First-principles data

[GGA-PBEsol] AuF2, 2D sheet (remark: doubtful: it relaxed to a cell whose proportions differ from the given one's by over 8%): density of states within about 0.4 eV of the Fermi level = 0.454 states/eV per atom
[GGA-PBEsol] HfZrTiN3 in P3m1, +0.8% equibiaxial strain in (0001): density of states within about 0.4 eV of the Fermi level = 0.343 states/eV per atom, energy relative to the unstrained cell = 2.187 meV/atom, mean in-plane stress, positive in tension = 3.918 GPa
[r²SCAN+rVV10] Pt7NiGe2Si6 in Pm, +1.6% uniaxial deformation along [100]: density of states within about 0.4 eV of the Fermi level = 0.250 states/eV per atom
[GGA-PBEsol] K2TlInO2Se2 in Pmm2, +2.4% shear strain between [100] and [001]: density of states within about 0.4 eV of the Fermi level = 0.203 states/eV per atom, energy relative to the unstrained cell = -0.064 meV/atom, shear stress = -0.002 GPa
[GGA-PBEsol] WCoGe in P-62m, spins alternating (0001) planes: density of states within about 0.4 eV of the Fermi level = 1.130 states/eV per atom, largest spin moment on one atom = 0.000 μB
[PBE+rVV10L] GeSi2C2Sn in P3m1: density of states within about 0.4 eV of the Fermi level = 0.116 states/eV per atom
[RPBE] Ti4Co7Ge6 in Im-3m, +2% uniaxial strain along [111] (remark: doubtful): density of states within about 0.4 eV of the Fermi level = 0.711 states/eV per atom
[PBE+D3(BJ)] W2Sn2S7Se in Cm: density of states within about 0.4 eV of the Fermi level = 0.324 states/eV per atom
[r²SCAN+D3(BJ)] NbW2MoS5Te3 in Pm: density of states within about 0.4 eV of the Fermi level = 0.315 states/eV per atom
[GGA-PBE] Fe in I4/mmm, +0.8% uniaxial deformation along [100]: density of states within about 0.4 eV of the Fermi level = 1.311 states/eV per atom, largest spin moment on one atom = 1.569 μB, energy relative to the unstrained cell = 1.052 meV/atom, uniaxial stress, positive in tension = 3.966 GPa; vs experimental value: unstrained Fe (γ (fcc)): ordered moment = 0.7 μB (for Fe, precipitates in fcc copper, 1.5-4.6 K, neutron diffraction)
[GGA-PBEsol] Au5Ag6In3 in P3m1, (0001) biaxial strain, ε∥ = -2.25%, ε⊥ = 0: density of states within about 0.4 eV of the Fermi level = 0.259 states/eV per atom, mean in-plane stress, positive in tension = -6.308 GPa
[r²SCAN+rVV10] VSe2 in P-3m1: density of states within about 0.4 eV of the Fermi level = 0.501 states/eV per atom, largest spin moment on one atom = 1.071 μB